DFT results

Compound  Space group  System  Theory  Remark  Isotropic ⁹¹Zr hyperfine coupling a [MHz]
monoclinic ZrO2  P21/c  Nb on Zr's site next to interstitial O, charge 0, spin 1/2, about C1 symmetry, nucleus: Zr with 8 O at 2.07 to 2.36 Å, 2.12 Å from the atom with the most spin  r²SCAN on HSE06 geometries  this charge is never the stable one; the isotropic part is numerically unsure by about 3 MHz; the isotropic part lacks core polarization; in a test radical the isotropic part was over 25% off the all-electron value  14.3
HfZrO4  Pc  F on O's site next to Y on Hf's site, polar orthorhombic phase, Hf and Zr in alternate (001) planes, charge -1, spin 1/2, on the O site with 1 Hf and 2 Zr at a mean 2.11 Å, about C1 symmetry, nucleus: Zr with 6 O at 2.11 to 2.39 Å and 1 F at 2.18 Å, with the most spin  hybrid DFT (HSE06)  hardly checked against measurements for such a metal; this charge is never the stable one; much of the isotropic part may be the PAW potential's error; the isotropic part is numerically unsure by about 3 MHz; the orbital term is left out, and may be large; the isotropic part lacks core polarization  74.3